First-principles data

| compound | symmetry | method | result |
|---|---|---|---|
| Sn$_{2}$Sc$_{4}$CN | No. 164 | PBEsol with spin–orbit coupling | electrical resistivity along the a axis at 300 K 13 μΩ cm; ρ$_{c}$(300 K) 240 μΩ cm |
| Y3MgIn2 | Cmmm | r²SCAN | electrical resistivity along the a axis at 300 K 27 μΩ cm; ρ (I ∥ b) at 300 K 60 μΩ cm; ρ$_{c}$(300 K) 26 μΩ cm |
| Cu$_{2}$LaSi$_{2}$ | No. 139 | r²SCAN | electrical resistivity along the a axis at 300 K 13 μΩ cm; ρ$_{c}$(300 K) 12 μΩ cm |
| EuZn2Ge2 | P4/nmm | GGA-PBEsol | electrical resistivity along the a axis at 300 K 18 μΩ cm; ρ$_{c}$(300 K) 220 μΩ cm |